Simulation summary

formula, symmetry, system, theory, remark, substitution energy [eV]
Zn₃Cd₂Mg₃O₈, "Pm, no. 6", "In_Zn defect (site 3 of 3), 1 in every 6 substituted", r2SCAN+SOC, doubtful: it includes the strain energy of another functional's geometry, 0.29